compound	symmetry	theory	calculated band gap [eV]
Nb3Mo3Pt2	R32	r²SCAN	0.00